Computed values

Calculations on an In atom (bonded to 5 O; 3.79 Å from the defect) at an O vacancy holding two H (charge 0; as two H on metals; the missing O was bonded to 1 In, 1 Ga and 1 Zn; nearest metals Ga at 1.7 Å, Zn at 1.8 Å, In at 2.7 Å, Zn at 2.8 Å and In at 3.5 Å) in underdense amorphous InGaZnO₄ of density 5.24 g/cm³ with LAK on r²SCAN geometries (remark: such values missed their lab check, which had only other elements; a learned potential made the glass) yield a quadrupole coupling C_Q of ¹¹⁵In of 261 MHz.

Calculations on an In atom (bonded to 5 O; 3.87 Å from the defect) at an O vacancy (charge 0; the missing O was bonded to 2 In and 2 Ga; nearest metals In at 2.1 Å, In at 2.1 Å, Ga at 2.1 Å, Ga at 2.4 Å and In at 3.5 Å) in amorphous phase of In-Ga-Zn-O with 3:2:1 cation stoichiometry with r²SCAN (remark: such values missed their lab check, which had only other elements; a learned potential made the glass) yield a quadrupole coupling C_Q of ¹¹⁵In of 282 MHz and a field-gradient asymmetry η of 0.06.

With LAK on r²SCAN geometries, we obtain for an In atom (bonded to 5 O at 2.04 to 2.25 Å) in amorphous phase of In-Ga-Zn-O with 10:1:1 cation stoichiometry (no defects, quench #4) (remark: such values missed their lab check, which had only other elements; a learned potential made the glass) a quadrupole coupling C_Q of ¹¹⁵In of 387 MHz.

With HSE06 on r²SCAN geometries, we obtain for an In atom (bonded to 5 O and 1 H; to 6 O without the defect; 2.04 Å from the defect) at an O vacancy holding two H (charge 0; as two H on metals; the missing O was bonded to 2 In, 1 Ga and 1 Zn; nearest metals In at 2.1 Å, In at 2.1 Å, Ga at 2.3 Å, Zn at 2.8 Å and Ga at 3.3 Å) in amorphous phase of In-Ga-Zn-O with 3:1:2 cation stoichiometry (remark: such values missed their lab check, which had only other elements; a learned potential made the glass; includes a lasting rearrangement of the glass; the sign means little, as η is near 1) a quadrupole coupling C_Q of ¹¹⁵In of 173 MHz.

With HSE06 on r²SCAN geometries, we obtain for an In atom (bonded to 5 O; to 6 O without the defect; 2.66 Å from the defect) at an O vacancy (charge +2; the missing O was bonded to 4 In; nearest metals In at 2.2 Å, In at 2.3 Å, In at 2.3 Å, In at 2.7 Å and In at 3.6 Å) in amorphous In₂O₃ (remark: such values missed their lab check, which had only other elements; a learned potential made the glass; includes a lasting rearrangement of the glass) a quadrupole coupling C_Q of ¹¹⁵In of 368 MHz.

With r²SCAN, we obtain for an In atom (bonded to 5 O; 2.68 Å from the defect) at interstitial H (charge +1; as a hydroxyl; nearest metals Zn at 2.5 Å, Zn at 2.6 Å, In at 2.7 Å, In at 3.0 Å and Zn at 3.3 Å) in amorphous phase of In-Ga-Zn-O with 5:1:6 cation stoichiometry (remark: such values missed their lab check, which had only other elements; a learned potential made the glass) a quadrupole coupling C_Q of ¹¹⁵In of 313 MHz and a field-gradient asymmetry η of 0.17.

With HSE06 on r²SCAN geometries, we obtain for an In atom (bonded to 5 O; to 6 O without the defect; 2.23 Å from the defect) at an O vacancy (charge 0; the missing O was bonded to 3 In; nearest metals In at 1.7 Å, In at 1.8 Å, In at 2.2 Å, In at 3.2 Å and Ga at 3.6 Å) in amorphous phase of In-Ga-Zn-O with 3:1:1 cation stoichiometry (remark: such values missed their lab check, which had only other elements; a learned potential made the glass) a quadrupole coupling C_Q of ¹¹⁵In of -343 MHz.

With LAK on r²SCAN geometries, we obtain for an In atom (bonded to 6 O; to 5 O without the defect; 2.81 Å from the defect) at interstitial H (charge +1; as a hydroxyl; nearest metals In at 2.6 Å, In at 2.7 Å, In at 2.8 Å, In at 2.9 Å and In at 3.0 Å) in amorphous In-Ga oxide (In:Ga = 3:1) (remark: such values missed their lab check, which had only other elements; a learned potential made the glass; includes a lasting rearrangement of the glass) a quadrupole coupling C_Q of ¹¹⁵In of -249 MHz.